Simulation summary

wurtzite GaN, defect pair of substitutional Si on the Ga site and a N interstitial (Si_Ga–N_i), net charge +1, electron spin 1/2, roughly Cs local symmetry; r2SCAN on HSE06 geometries; integrated spin density summed over all Ga sites: 0.02 electrons; integrated spin density summed over all N sites: 0.95 electrons; integrated spin density summed over all Si sites: 0.03 electrons